[r²SCAN] Ag2FeGeS4 (#82): formation energy = -0.39 eV per atom
[r2SCAN+rVV10] K2GeSeS2 (#12): formation energy = -1.08 eV per atom